Relaxed structures from a DFT study of interstitial O near the interface of amorphous HfO2 on amorphous InGa3Zn2O8

They can include metastable forms and reference structures, such as a clean host or a free molecule. Learned potentials proposed many of the starting structures, and made any amorphous part.

A periodic cell (Ga30Hf40In10O161Zn20, charge -2), relaxed in r2SCAN:
261
Lattice="11 0 0 0 11 0 0 0 25.96" pbc="T T T"
O 8.267 1.431 0.024
O 6.283 8.412 0.013
Ga 0.927 4.864 0.139
O 0.694 1.335 0.397
Ga 1.846 9.371 0.535
O 4.324 0.006 0.664
O 4.545 5.783 0.766
O 0.589 8.046 0.811
O 10.289 5.848 0.928
O 3.479 8.478 0.92
Zn 4.798 1.901 0.99
In 9.819 2.461 1.125
O 7.733 9.969 1.306
Zn 7.321 0.854 1.702
O 1.853 5.495 1.664
O 7.216 5.878 1.691
Zn 7.109 7.993 1.767
In 9.818 9.819 1.817
Zn 5.725 4.593 2.012
O 1.086 10.357 1.951
Ga 1.45 1.279 2.143
Ga 4.532 9.778 2.082
O 3.193 2.026 2.199
O 6.23 2.641 2.168
Ga 0.543 6.773 2.246
O 0.627 3.016 2.415
In 3.502 6.767 2.446
O 9.053 7.786 2.353
O 9.393 0.86 2.495
Ga 8.926 5.636 2.508
O 8.953 3.747 2.578
Zn 2.646 3.846 2.691
O 5.261 8.085 2.868
O 5.811 0.061 2.983
O 1.747 7.838 3.163
O 4.263 4.893 3.376
O 3.387 10.164 3.49
Zn 7.569 2.905 3.602
O 10.623 5.813 3.552
Zn 4.101 1.013 3.71
Ga 1.546 9.648 3.733
Ga 0.169 4.077 3.889
O 10.341 9.63 3.995
O 1.21 0.745 4.084
O 8.207 6.04 4.293
In 10.116 0.787 4.512
In 9.087 7.944 4.494
Ga 6.779 10.643 4.469
O 1.909 4.269 4.568
Ga 5.471 7.876 4.715
O 7.126 8.879 4.711
O 3.498 6.89 4.886
O 8.054 0.948 4.959
O 10.253 2.964 5.038
O 6.654 3.54 5.122
Ga 3.486 5.038 5.151
O 3.717 1.978 5.272
Ga 7.245 5.184 5.555
O 1.638 9.3 5.596
O 5.921 6.428 5.719
O 5.88 0.232 5.97
In 1.932 1.262 6.019
Ga 2.773 8.007 6.132
Zn 5.096 2.904 6.175
O 4.588 8.681 6.348
O 9.742 7.893 6.471
O 10.841 0.328 6.571
Zn 0.026 9.312 6.674
Ga 7.47 1.094 6.772
Ga 10.445 3.395 6.807
O 4.097 4.528 6.833
Ga 4.752 10.374 7.109
O 1.081 2.683 7.295
O 10.536 5.147 7.286
O 7.945 5.178 7.287
O 3.04 0.005 7.386
Zn 5.653 7.213 7.416
O 6.324 2.305 7.58
O 9.106 2.305 7.587
Ga 9.114 6.612 7.638
O 2.034 7.426 7.712
O 8.323 10.74 7.787
Ga 9.941 0.605 8.224
O 7.398 7.635 8.233
Zn 0.918 5.881 8.284
O 5.785 10.395 8.612
In 7.694 3.59 8.694
O 0.382 9.79 8.653
Ga 4.2 4.657 8.768
O 4.532 6.653 8.882
Ga 7.437 9.408 8.867
Ga 2.185 10.328 8.884
Zn 1.744 2.659 9.02
O 3.759 2.861 9.132
Zn 5.468 1.526 9.185
O 10.19 6.877 9.232
Ga 2.841 7.388 9.457
O 5.997 4.617 9.557
O 2.359 5.459 9.589
O 3.45 9.177 9.576
O 1.91 0.777 9.927
Ga 10.699 8.684 10.025
O 9.929 0.973 10.052
O 7.176 2.034 10.094
O 8.915 9.304 10.125
In 6.316 6.625 10.185
O 8.836 4.148 10.46
O 6.4 8.813 10.492
O 1.33 7.819 10.604
Ga 9.542 5.845 10.711
Ga 4.848 9.884 10.697
O 4.811 0.707 10.77
O 1.148 3.139 10.77
Ga 8.319 0.915 11.006
Zn 0.535 0.427 11.199
In 3.281 2.016 11.188
O 8.133 6.845 11.194
Ga 1.833 4.821 11.403
Zn 7.241 3.474 11.594
O 3.518 4.035 11.686
O 10.962 5.276 11.703
Ga 7.931 8.778 11.712
O 0.021 9.566 11.826
O 5.077 6.663 11.859
In 10.316 3.092 12.111
O 7.684 10.658 12.188
O 4.504 9.37 12.406
O 8.335 2.075 12.503
Ga 4.716 5.055 12.547
Ga 1.071 8.009 12.503
O 2.72 0.868 12.796
O 2.059 6.278 12.819
O 10.946 1.233 12.852
O 6.159 4.03 12.996
Zn 5.675 8.038 13.191
O 1.199 3.59 13.429
O 10.543 7.359 13.408
O 7.588 8.216 13.42
Zn 10.209 10.385 13.404
Zn 3.369 10.173 13.629
O 9.624 4.196 13.811
Hf 0.213 5.458 13.897
O 2.045 8.608 14.021
Hf 7.332 0.844 14.061
Hf 1.644 1.778 14.212
O 4.22 5.248 14.357
Hf 3.089 6.936 14.714
Zn 8.929 7.495 14.662
O 8.783 10.676 14.724
O 5.668 1.967 14.793
O 4.844 7.907 14.926
O 0.36 10.708 14.954
Hf 5.567 3.951 15.093
O 6.014 10.561 15.123
O 8.412 2.156 15.31
O 1.592 5.675 15.39
O 2.931 10.847 15.391
O 3.051 2.584 15.506
O 7.196 5.03 15.584
O 10.001 5.939 15.603
Hf 9.007 4.116 15.807
O 0.474 2.035 15.854
Hf 9.874 0.848 16.043
Hf 4.587 0.768 16.205
Hf 1.337 9.477 16.228
O 7.953 7.894 16.294
Hf 6.117 8.872 16.345
O 2.569 7.735 16.567
O 10.857 8.079 16.765
O 5.299 4.021 17.048
O 10.912 4.088 17.012
Hf 0.578 6.211 17.103
Hf 1.825 2.999 17.162
O 4.595 9.813 17.359
O 10.235 10.381 17.391
O 5.42 7.285 17.557
O 5.921 1.189 17.655
O 8.415 4.368 17.738
O 9.503 1.841 17.832
Hf 6.821 5.733 17.791
O 7.239 9.792 17.839
O 3.464 1.839 17.907
O 2.027 10.127 17.924
O 2.155 4.828 18.011
Hf 8.965 8.663 17.997
Hf 3.628 8.147 18.364
O 1.037 1.786 18.632
Hf 5.25 2.901 18.758
O 8.162 6.903 18.791
Hf 10.018 3.657 18.904
O 10.726 5.705 18.93
O 1.659 7.515 18.985
Hf 10.289 0.465 19.132
O 5.98 4.911 19.347
Hf 6.658 0.164 19.41
Hf 2.756 0.479 19.353
O 7.01 2.348 19.538
O 10.227 8.252 19.57
O 8.737 10.302 19.648
O 3.83 6.522 19.665
Hf 1.821 5.633 19.923
O 4.743 1.001 20.036
O 3.404 9.485 20.003
O 0.867 10.778 20.229
O 0.752 3.888 20.336
O 4.209 3.467 20.43
O 8.874 4.426 20.364
O 9.864 2.015 20.456
Hf 9.452 6.448 20.505
Hf 0.931 8.749 20.532
O 6.163 9.62 20.707
O 2.434 1.591 21.136
Hf 4.843 5.346 21.121
O 7.586 0.702 21.278
Hf 7.751 2.882 21.323
O 0.435 6.748 21.309
O 8.154 7.738 21.369
Hf 0.614 2.263 21.493
O 2.711 5.598 21.736
Hf 4.504 9.067 21.78
Hf 8.159 9.826 21.793
O 6.721 4.935 21.926
O 10.332 9.519 21.94
Hf 4.271 2.047 22.001
O 5.327 7.188 22.011
O 2.359 8.436 22.07
O 4.389 10.98 22.515
O 6.216 2.35 22.646
O 9.19 5.731 22.566
O 4.237 4.001 22.9
Hf 7.256 6.711 22.884
Hf 1.706 6.78 23.038
O 8.824 2.684 23.065
O 0.575 3.44 23.108
O 0.517 0.929 23.223
O 7.088 8.861 23.377
O 8.799 10.729 23.603
Hf 9.757 4.311 23.822
Hf 10.756 10.156 23.756
O 3.245 1.704 24.015
O 0.409 8.213 23.966
O 4.282 8.927 23.998
O 3.116 6.356 24.438
Hf 7.161 2.286 24.485
O 0.349 5.786 24.49
O 5.804 5.991 24.473
Hf 4.025 10.861 24.537
Hf 1.347 2.155 24.663
O 6.171 0.348 24.751
Hf 4.185 4.507 24.757
O 8.413 6.906 24.755
O 8.086 4.074 25.005
O 1.984 10.331 24.954
Hf 7.552 9.908 25.097
Hf 4.646 7.477 25.338
Hf 10.236 7.366 25.368
O 5.464 3.063 25.466
O 10.742 3.492 25.525
O 2.389 3.811 25.474
O 9.701 9.436 25.572
Zn 7.281 5.63 25.763

A periodic cell (Ga30Hf40In10O161Zn20), relaxed in r2SCAN:
261
Lattice="11 0 0 0 11 0 0 0 25.96" pbc="T T T"
O 6.321 8.32 0.013
Ga 0.911 4.849 0.199
O 0.643 1.329 0.394
Ga 1.84 9.339 0.546
O 4.539 5.717 0.719
O 4.259 10.98 0.662
O 0.636 7.97 0.777
O 3.486 8.44 0.905
Zn 4.777 1.881 0.965
O 10.278 5.819 0.978
In 9.761 2.45 1.119
O 7.668 9.953 1.349
Zn 7.279 0.852 1.729
O 1.852 5.48 1.704
O 7.196 5.851 1.715
Zn 7.086 7.944 1.81
In 9.772 9.831 1.845
O 1.035 10.333 1.93
Ga 1.417 1.275 2.135
O 6.222 2.607 2.138
Zn 5.721 4.563 2.081
Ga 4.506 9.763 2.091
O 3.17 2.015 2.18
Ga 0.524 6.757 2.279
O 9.062 7.788 2.326
O 0.599 3.016 2.407
In 3.484 6.755 2.448
O 9.338 0.863 2.488
Ga 8.913 5.592 2.53
O 8.9 3.711 2.578
Zn 2.651 3.822 2.715
O 5.239 8.068 2.866
O 5.766 0.05 2.992
O 1.719 7.843 3.165
O 4.256 4.899 3.381
O 3.345 10.153 3.475
Zn 7.551 2.849 3.632
O 10.602 5.791 3.58
Zn 4.062 0.999 3.704
Ga 1.508 9.649 3.732
Ga 0.184 4.065 3.903
O 10.308 9.641 3.998
O 1.181 0.74 4.063
O 8.176 6.051 4.281
In 10.091 0.798 4.514
In 9.073 7.942 4.489
Ga 6.751 10.638 4.471
O 1.918 4.258 4.579
Ga 5.449 7.872 4.718
O 7.108 8.874 4.691
O 8.019 0.972 4.937
O 3.479 6.897 4.881
O 10.25 2.961 5.043
O 6.602 3.554 5.099
Ga 3.483 5.05 5.169
O 3.692 1.96 5.268
Ga 7.221 5.185 5.545
O 1.626 9.317 5.598
O 5.896 6.424 5.722
O 5.873 0.228 5.979
In 1.91 1.239 6.017
Ga 2.761 8.02 6.13
Zn 5.065 2.895 6.173
O 4.578 8.685 6.348
O 9.742 7.895 6.456
O 10.82 0.327 6.556
Zn 0.015 9.318 6.679
Ga 7.454 1.101 6.767
Ga 10.448 3.395 6.812
O 4.084 4.523 6.848
Ga 4.742 10.373 7.118
O 1.065 2.652 7.312
O 10.536 5.143 7.301
O 7.94 5.187 7.27
O 3.035 0.015 7.398
Zn 5.66 7.223 7.418
O 6.313 2.318 7.572
O 9.091 2.309 7.571
Ga 9.12 6.614 7.621
O 2.037 7.43 7.714
O 8.317 10.748 7.778
Ga 9.931 0.623 8.211
O 7.407 7.644 8.23
Zn 0.93 5.882 8.281
O 5.78 10.404 8.62
In 7.693 3.602 8.67
O 0.387 9.828 8.658
Ga 4.207 4.662 8.78
O 4.547 6.651 8.886
Ga 7.447 9.417 8.855
Ga 2.195 10.337 8.9
Zn 1.768 2.66 9.022
Zn 5.463 1.533 9.177
O 3.77 2.865 9.151
O 10.202 6.909 9.208
Ga 2.853 7.39 9.452
O 6.013 4.617 9.591
O 2.368 5.467 9.602
O 3.464 9.178 9.569
O 1.948 0.778 9.97
O 9.91 1.008 10.041
Ga 10.716 8.7 10.014
O 7.178 2.043 10.076
O 8.941 9.334 10.129
In 6.325 6.641 10.191
O 8.863 4.164 10.437
O 6.424 8.83 10.483
O 1.339 7.851 10.597
Ga 9.554 5.877 10.671
Ga 4.868 9.891 10.67
O 4.842 0.714 10.788
O 1.124 3.148 10.757
Ga 8.304 0.928 11.011
Zn 0.492 0.459 11.149
In 3.312 2.002 11.207
O 8.148 6.86 11.187
Ga 1.836 4.81 11.415
Zn 7.201 3.471 11.533
O 3.533 4.031 11.69
O 10.973 5.338 11.682
Ga 7.95 8.803 11.689
O 5.066 6.699 11.86
O 0.079 9.619 11.853
In 10.253 3.154 12.009
O 7.689 10.678 12.209
O 4.512 9.381 12.385
O 8.328 2.107 12.495
Ga 4.725 5.078 12.519
Ga 1.13 8.057 12.489
O 10.954 1.302 12.818
O 2.1 6.338 12.819
O 2.785 0.944 12.918
O 6.229 4.139 12.964
Zn 5.681 8.068 13.193
O 1.265 3.737 13.325
O 10.579 7.429 13.395
O 7.585 8.245 13.382
Zn 10.342 10.415 13.46
Zn 3.454 10.235 13.627
O 9.687 4.215 13.795
Hf 0.229 5.54 13.864
Hf 7.39 0.815 14.076
Hf 1.538 1.955 14.09
O 2.097 8.635 14.055
O 4.281 5.252 14.364
Zn 8.907 7.464 14.544
O 5.702 2.032 14.68
Hf 3.161 6.93 14.704
O 8.897 10.689 14.731
Hf 5.718 4.024 15.03
O 4.894 7.959 14.963
O 0.498 10.8 15.048
O 8.438 2.152 15.326
O 6.099 10.627 15.268
O 1.635 5.683 15.363
O 3.007 2.467 15.476
O 3.282 10.595 15.518
O 7.298 5.084 15.582
O 10.043 5.98 15.599
O 0.373 2.203 15.746
Hf 9.106 4.111 15.788
Hf 9.909 0.864 16.102
Hf 4.573 1.012 16.096
Hf 1.547 9.467 16.125
O 7.923 7.903 16.16
Hf 6.135 8.874 16.426
O 2.673 7.676 16.596
O 10.966 8.137 16.7
O 5.377 3.918 17.007
O 10.931 4.145 17.029
Hf 1.799 3.014 17.129
Hf 0.669 6.239 17.082
O 5.442 7.18 17.531
O 10.061 10.404 17.506
O 5.885 1.197 17.622
O 8.415 4.29 17.7
Hf 9.1 8.51 17.749
Hf 6.82 5.637 17.791
O 3.44 1.877 17.868
O 9.476 1.855 17.877
O 4.909 9.7 17.942
O 7.448 9.709 17.901
O 2.119 10.122 17.863
O 2.159 4.836 18.01
Hf 3.658 8.074 18.434
O 0.985 1.822 18.546
O 8.195 6.858 18.682
Hf 5.217 2.85 18.798
Hf 10.035 3.671 18.871
O 10.726 5.772 18.893
O 1.63 7.505 18.97
Hf 10.016 0.439 19.248
Hf 6.354 10.927 19.222
Hf 2.584 0.512 19.28
O 5.998 4.784 19.387
O 10.124 8.422 19.535
O 3.818 6.477 19.689
O 6.844 2.102 19.793
Hf 1.77 5.616 19.927
O 4.527 0.951 20.008
O 3.193 9.417 20.091
O 0.723 10.77 20.117
O 8.324 10.783 20.098
O 8.818 4.535 20.234
O 0.669 3.917 20.337
O 4.058 3.467 20.38
Hf 9.443 6.52 20.437
O 9.744 2.113 20.481
Hf 0.948 8.769 20.51
O 6.085 9.714 20.908
O 2.201 1.616 21.138
Hf 4.757 5.302 21.154
Hf 7.709 3.184 21.263
O 0.409 6.792 21.259
O 8.053 7.742 21.315
Hf 0.419 2.366 21.6
O 2.653 5.577 21.75
Hf 8.057 9.686 21.844
Hf 4.001 1.992 21.931
O 6.67 4.88 21.934
Hf 4.342 9.031 21.855
O 10.252 9.52 21.925
O 5.286 7.163 22.011
O 2.263 8.439 22.17
O 7.136 1.227 22.383
O 9.156 5.752 22.436
O 6.09 2.264 22.496
O 4.213 10.972 22.505
O 4.263 3.918 22.862
Hf 7.246 6.66 22.903
O 8.793 2.936 22.978
Hf 1.631 6.744 23.076
O 0.497 3.549 23.17
O 0.381 0.968 23.26
O 7.196 8.683 23.511
O 8.715 10.697 23.589
Hf 10.682 10.137 23.753
O 0.276 8.177 23.947
O 3.128 1.704 23.991
Hf 9.634 4.492 23.954
O 4.295 8.929 24.014
Hf 7.221 2.125 24.418
O 5.814 5.928 24.444
O 3.129 6.34 24.384
Hf 3.93 10.867 24.549
O 0.349 5.807 24.559
O 6.085 0.282 24.738
Hf 1.251 2.2 24.679
O 8.53 6.464 24.715
Hf 4.184 4.437 24.76
O 1.928 10.268 24.939
O 8.043 3.883 25.131
Hf 7.493 9.91 25.185
Hf 4.647 7.43 25.332
O 5.446 2.955 25.368
Hf 10.198 7.364 25.436
O 2.368 3.814 25.481
O 10.691 3.511 25.553
O 9.623 9.389 25.584
Zn 7.187 5.458 25.815
O 8.249 1.262 25.926

A periodic cell (Ga30Hf40In10O161Zn20), relaxed in r2SCAN:
261
Lattice="11 0 0 0 11 0 0 0 25.96" pbc="T T T"
O 6.32 8.337 0.028
Ga 0.882 4.829 0.197
O 0.633 1.3 0.37
Ga 1.831 9.311 0.546
O 4.529 5.725 0.735
O 4.291 10.971 0.656
O 0.647 7.928 0.766
O 3.485 8.44 0.911
Zn 4.76 1.874 0.985
O 10.269 5.795 0.97
In 9.732 2.424 1.097
O 7.67 9.945 1.382
Zn 7.266 0.85 1.749
O 1.842 5.458 1.703
O 7.19 5.848 1.723
Zn 7.088 7.939 1.819
In 9.775 9.814 1.856
O 1.028 10.313 1.927
Ga 1.397 1.259 2.121
Zn 5.711 4.562 2.082
Ga 4.506 9.754 2.091
O 3.151 1.998 2.178
O 6.198 2.609 2.158
Ga 0.519 6.739 2.276
O 9.069 7.767 2.336
O 0.582 2.996 2.387
In 3.473 6.746 2.45
O 9.343 0.851 2.486
Ga 8.908 5.579 2.532
O 8.89 3.696 2.565
Zn 2.643 3.81 2.708
O 5.233 8.058 2.871
O 5.759 0.044 2.999
O 1.71 7.829 3.167
O 4.244 4.888 3.383
O 3.34 10.143 3.47
Zn 7.543 2.849 3.633
O 10.599 5.769 3.574
Zn 4.05 0.988 3.705
Ga 1.505 9.638 3.733
Ga 0.177 4.042 3.887
O 10.307 9.631 4.005
O 1.176 0.729 4.057
O 8.177 6.039 4.286
In 10.087 0.791 4.51
In 9.071 7.931 4.492
Ga 6.749 10.627 4.473
O 1.907 4.234 4.575
Ga 5.444 7.863 4.72
O 7.106 8.863 4.693
O 8.017 0.962 4.936
O 3.469 6.884 4.887
O 10.245 2.951 5.038
O 6.602 3.547 5.106
Ga 3.467 5.037 5.167
O 3.688 1.948 5.27
Ga 7.216 5.18 5.546
O 1.629 9.314 5.599
O 5.892 6.418 5.725
O 5.873 0.219 5.981
In 1.905 1.227 6.014
Ga 2.758 8.012 6.133
Zn 5.059 2.889 6.169
O 4.576 8.678 6.349
O 9.745 7.89 6.457
O 10.819 0.32 6.553
Zn 0.017 9.313 6.678
Ga 7.452 1.096 6.764
Ga 10.451 3.391 6.805
O 4.073 4.514 6.847
Ga 4.74 10.367 7.118
O 1.061 2.639 7.314
O 10.537 5.137 7.305
O 7.94 5.188 7.269
O 3.035 0.011 7.402
Zn 5.662 7.222 7.419
O 6.31 2.315 7.566
O 9.091 2.306 7.563
Ga 9.122 6.611 7.621
O 2.035 7.43 7.72
O 8.316 10.746 7.781
Ga 9.932 0.622 8.204
O 7.409 7.642 8.232
Zn 0.93 5.878 8.284
O 5.778 10.399 8.621
In 7.695 3.6 8.656
O 0.391 9.829 8.659
Ga 4.206 4.66 8.779
O 4.548 6.646 8.886
Ga 7.448 9.415 8.857
Ga 2.199 10.335 8.906
Zn 1.769 2.658 9.022
Zn 5.461 1.527 9.168
O 3.77 2.864 9.152
O 10.204 6.91 9.206
Ga 2.854 7.387 9.456
O 6.016 4.614 9.592
O 2.369 5.464 9.604
O 3.466 9.175 9.579
O 1.957 0.778 9.977
O 9.911 1.009 10.034
Ga 10.721 8.701 10.014
O 7.18 2.041 10.058
O 8.946 9.333 10.134
In 6.327 6.639 10.19
O 8.868 4.168 10.425
O 6.426 8.827 10.483
O 1.339 7.848 10.599
Ga 9.556 5.881 10.668
Ga 4.873 9.893 10.674
O 4.851 0.716 10.788
O 1.117 3.148 10.754
Ga 8.303 0.927 10.996
Zn 0.49 0.473 11.143
In 3.323 2.004 11.207
O 8.148 6.859 11.19
Ga 1.834 4.805 11.418
Zn 7.191 3.475 11.5
O 3.539 4.036 11.684
O 10.974 5.347 11.684
Ga 7.951 8.802 11.691
O 0.097 9.628 11.849
O 5.062 6.718 11.857
In 10.242 3.165 12
O 7.666 10.684 12.189
O 4.524 9.399 12.396
O 8.324 2.114 12.475
Ga 4.72 5.094 12.511
Ga 1.142 8.062 12.491
O 10.955 1.316 12.815
O 2.112 6.349 12.824
O 2.8 0.965 12.933
O 6.24 4.165 12.931
Zn 5.687 8.078 13.198
O 1.29 3.761 13.31
O 10.586 7.442 13.402
O 7.593 8.248 13.387
Zn 10.362 10.409 13.452
Zn 3.453 10.244 13.634
O 9.71 4.216 13.801
Hf 0.241 5.554 13.865
Hf 7.373 0.82 14.044
Hf 1.531 1.979 14.077
O 2.106 8.646 14.06
O 4.311 5.272 14.364
O 5.685 2.049 14.645
Zn 8.902 7.447 14.554
Hf 3.175 6.944 14.71
O 8.894 10.698 14.684
Hf 5.774 4.046 14.996
O 4.909 7.98 14.976
O 0.514 10.827 15.044
O 8.413 2.162 15.291
O 6.103 10.646 15.263
O 1.651 5.696 15.364
O 2.976 2.473 15.501
O 3.291 10.603 15.532
O 7.351 5.097 15.55
O 10.062 5.982 15.607
O 0.341 2.259 15.713
Hf 9.148 4.091 15.803
Hf 9.902 0.885 16.036
Hf 4.571 1.042 16.078
Hf 1.557 9.487 16.142
O 7.925 7.92 16.173
Hf 6.148 8.901 16.432
O 2.677 7.692 16.602
O 10.976 8.149 16.712
O 5.4 3.948 16.965
Hf 1.799 3.02 17.139
O 10.962 4.17 17.055
Hf 0.687 6.25 17.085
O 5.446 7.223 17.533
O 10.068 10.433 17.46
O 5.879 1.217 17.585
O 8.421 4.326 17.692
O 9.537 1.927 17.791
Hf 6.836 5.68 17.768
Hf 9.118 8.52 17.765
O 3.446 1.912 17.905
O 7.484 9.728 17.946
O 2.122 10.124 17.887
O 2.188 4.843 18.011
O 4.924 9.736 17.952
Hf 3.664 8.092 18.443
O 0.998 1.726 18.527
O 8.218 6.872 18.68
Hf 5.238 2.903 18.761
Hf 10.016 3.723 18.892
O 10.73 5.796 18.905
O 1.633 7.532 18.986
Hf 10.251 0.547 19.118
Hf 6.315 10.95 19.203
Hf 2.682 0.492 19.336
O 5.977 4.856 19.34
O 10.116 8.472 19.558
O 6.871 2.166 19.685
O 3.82 6.503 19.701
Hf 1.779 5.64 19.932
O 4.607 0.938 20.006
O 8.359 10.943 20.013
O 3.242 9.436 20.093
O 0.794 10.797 20.2
O 0.728 3.912 20.297
O 8.791 4.522 20.259
O 9.867 2.135 20.396
O 4.18 3.448 20.427
Hf 9.434 6.5 20.458
Hf 0.941 8.775 20.538
O 6.13 9.694 20.895
O 2.342 1.643 21.124
Hf 4.777 5.31 21.162
O 8.076 0.621 21.3
Hf 7.686 3.069 21.283
O 0.4 6.796 21.27
O 8.05 7.684 21.326
Hf 0.539 2.322 21.547
O 2.655 5.583 21.748
Hf 4.386 9.028 21.849
O 6.677 4.839 21.93
Hf 8.096 9.648 21.94
Hf 4.202 2.016 22.001
O 5.313 7.151 22.032
O 10.246 9.502 21.971
O 2.279 8.429 22.158
O 9.166 5.686 22.447
O 6.212 2.162 22.531
O 4.227 10.952 22.509
O 4.239 3.97 22.897
Hf 7.253 6.613 22.909
O 8.736 2.778 23.009
O 0.483 3.491 23.137
Hf 1.633 6.744 23.083
O 0.439 0.93 23.229
O 7.246 8.674 23.536
O 8.723 10.708 23.671
Hf 10.698 10.141 23.794
Hf 9.635 4.397 23.915
O 3.169 1.699 24.014
O 0.291 8.172 23.96
O 4.311 8.911 24.008
Hf 7.11 2.181 24.429
O 3.114 6.351 24.409
O 0.328 5.768 24.532
O 5.81 5.932 24.462
Hf 3.934 10.845 24.546
O 6.081 0.276 24.686
Hf 1.269 2.174 24.664
O 8.519 6.468 24.707
Hf 4.149 4.466 24.782
O 1.927 10.251 24.944
O 8.025 3.893 25.115
Hf 7.506 9.943 25.225
Hf 4.66 7.437 25.344
O 5.416 2.978 25.405
Hf 10.194 7.332 25.423
O 10.681 3.475 25.536
O 2.342 3.804 25.48
O 9.639 9.366 25.62
Zn 7.199 5.474 25.822
O 8.182 1.255 25.939
